DFT results

(010) monoclinic Zr2Ti3Si4 surface in P21/c, monoclinic, 13.5 Å thick film by r2SCAN meta-GGA -> mean nearest-neighbour (NN) spacing 2.545 Å, film thickness t from the outermost nuclear positions 12.47 Å, minimum distance between any two atoms 2.406 Å
(001) orthorhombic TlCdBr3 surface in Pnma, orthorhombic, 22.8 Å thick film by HISS -> E_vac − E_CBM 3.2 eV
rhombohedral TlTaF6 in R-3, rhombohedral, cadmium substituting for thallium (Cd_Tl), 1/4 substitution by AM05 (remark: doubtful: a missing or small moment may come from starting with too little spin, or none) -> total magnetic moment per cell 0.000 Bohr magnetons, largest atomic spin magnetic moment 0.000 Bohr magnetons
Sc2Pt4SiGe in Amm2 by PET-OMAD-S (machine-learned potential) -> modulus of rigidity (Hill average) 72.37 GPa, Young's modulus E in the Hill approximation 190.7 GPa, highest zone-center phonon frequency of the computed cell 381.8 cm^-1, mixing enthalpy with respect to Cmcm ScPt2Si and Cmcm ScPt2Ge 1.921 meV per atom, ν_VRH 0.318, longitudinal sound speed in the polycrystalline material 4.630 km s⁻¹
Ta2Si in Pnma, (100) surface, 16.8 Å film by HSE06 hybrid DFT -> electronic DOS in a window of about ±0.2 eV centered on the Fermi energy 0.388 states/eV per atom
monoclinic CaNi2Ga in C2/m, monoclinic, titanium substituting for calcium (Ti_Ca) (20-fold site), 1/9 substitution by r2SCAN meta-GGA -> ΔE_sub 1.0 eV
rhombohedral K2PbW2O8 in R-3m, rhombohedral by PET-MAD-S 1.6 (machine-learned potential) -> volume per atom 17 Å3/atom
(010) orthorhombic Mn2GeO4 surface in Pbam, orthorhombic, 13.9 Å thick film by HSE06 hybrid DFT (remark: not the ground state; doubtful: the result may have an error that comes from the set-up or the analysis) -> largest atomic spin magnetic moment 4.389 Bohr magnetons